compound	symmetry	system	theory	remark	result	measured
ordered Mg0.5Hg0.5S	Pmc21	-	GGA-PBEsol	-	formation energy from the elements -0.79 eV per atom	-
NbS2	Pa-3	-	HSE06+D3(BJ)	-	formation energy from the elements -0.81 eV per atom	NbS2 (phase not stated): formation enthalpy -356 kJ/mol (298.15 K)
Sr2IrRhZn4	Amm2	-	r²SCAN	-	V/N 21.3 Å^3/atom	-
La4Ni3PtO10	P-1	-1% (001) biaxial strain	HSEsol	-	maximum spin magnetic moment on a single atom 1.708 μ_B	-
ZrNiZnSi2	I-4m2	-	TM	-	DOS near EF (about ±0.2 eV) 0.266 states/eV per atom	-
HfPd2NiGe2	P-4m2	-	GGA-PBEsol	-	formation energy from the elements -0.37 eV per atom	-
AgCu7	Fm-3m	-	GGA-PBEsol	-	DOS near EF (about ±0.2 eV) 0.320 states/eV per atom	-
IrPd3	Pm-3m	-	r²SCAN	doubtful	DOS near EF (about ±0.2 eV) 1.277 states/eV per atom; mean magnitude of the group velocity on the Fermi surface 3.442 10⁵ m/s	-
ilmenite-type CdSnO3	-	ε_[1-100] = -2.4%, uniaxial	HSE	-	me* 0.23 m0	-
NaLi2CrF6	R-3	-	r²SCAN	doubtful	me* 8.39 m0	-
YVOSe2	C2/m	non-spin-polarized	GGA-PBEsol	-	unit-cell parameter a 11.43 Å; unit-cell edge length b 3.574 Å; unit-cell edge length c 8.255 Å; ρ 6.193 g/cm3; nearest-neighbor distance averaged over all atoms 2.278 Å	-
MoCo4Al5	P4/mmm	+2.4% biaxial strain in the (001) plane, other dimensions held	HSE	-	calculated energy band gap 0.00 eV	-
CrIr	P4/mmm	-	RPA@PBEsol	doubtful: it includes the strain energy of another functional's geometry	formation energy from the elements -0.23 eV per atom	-
W2B3	Imm2	-0.5% biaxial strain in the (100) plane	GGA-PBEsol	-	V/N 9.6 Å^3/atom	-
ScTiN2	P4/mmm	in the ScZrN2 lattice	HSE	-	DOS near EF (about ±0.2 eV) 0.231 states/eV per atom; mean magnitude of the group velocity on the Fermi surface 7.964 10⁵ m/s	-
RuAuF6	R-3m	-	r²SCAN	-	unit-cell parameter a 7.146 Å; unit-cell edge length c 7.184 Å; ρ 6.460 g/cm3; nearest-neighbor distance averaged over all atoms 1.967 Å	-
FeNi2Se4	C2/m	parallel spin configuration	GGA-PBEsol	-	V/N 15.6 Å^3/atom	-
Cd4S2SeTe	C2	-	HSE	-	V/N 28.6 Å^3/atom	-
FeSi-type RuSi	-	-0.75% (111) biaxial strain	MACE-MPA-0 (machine-learned potential)	-	energy relative to the unstrained structure 2.122 meV per atom; half-trace of the in-plane stress tensor (compression negative) -3.507 GPa	-
FeCo7	P-6m2	-	MEAM (force field)	without LO-TO splitting	highest optical phonon frequency at Γ 305 cm^-1	-
Ta3Ir2	P4/mmm	-	LAK	doubtful: it includes the strain energy of another functional's geometry	formation energy from the elements -0.54 eV per atom	-
InCu2SnBi	C2/m	-	MACE-MPA-0 (machine-learned potential)	-	bulk modulus 44 GPa	-
HgCoC4N4Se4	I-4	-	PBEsol+DMFT	-	maximum PM-phase persistent d-shell moment 2.785 μ_B; largest instantaneous d-shell moment m_inst 2.837 μ_B	-
Ac2HfN2S2	I4/mmm	ε_[001] = +1.5%, uniaxial	MN15-L	-	me* 0.40 m0	-
C17H22O5S	P1	-	MGGAC	doubtful	directionally averaged hole effective mass (harmonic mean) 7.999 m0	-
Pb3Zn4S7	Cm	-	HSE	-	V/N 25.3 Å^3/atom	-
SnNi5	P-62m	-	r²SCAN	doubtful	C44 60.41 GPa; Poisson's ratio (Hill) 0.340; longitudinal acoustic velocity (polycrystalline average) 5.393 km s⁻¹; polycrystalline transverse sound velocity 2.653 km s⁻¹; Debye temperature from elastic constants 388.6 K	-
HfPtS2Se2	Cm	-	r²SCAN+rVV10	-	formation energy from the elements -1.01 eV per atom	-
TaMoRh8	Cmmm	-1% (001) biaxial strain	r²SCAN	-	longest Rh bond length in the first coordination shell 2.742 Å; (001) out-of-plane strain 1.100 %	-
MgCo2AsP	I4mm	-	MACE-MPA-0 (machine-learned potential)	-	bulk modulus 121 GPa	-
WHfSiGe3	C2	-	r²SCAN+rVV10	doubtful: it includes the strain energy of another functional's geometry	formation energy from the elements -0.15 eV per atom	-
Sb2PTe3	Cm	-	rVV10	-	formation energy from the elements 0.03 eV per atom	-